{"formula": "hexagonal BN", "case": "oxygen–oxygen complex (ON–ON), at the measured lattice, charge -1, spin 1/2, about C1 symmetry, nucleus: B with 3 N at 1.44 to 1.48 Å, 3.47 Å from the atom with the most spin", "xc": "r2SCAN on HSE06 geometries", "CQ(¹¹B) [MHz]": 3.44, "spin density integrated over the atom's Voronoi cell [electrons]": 0.033}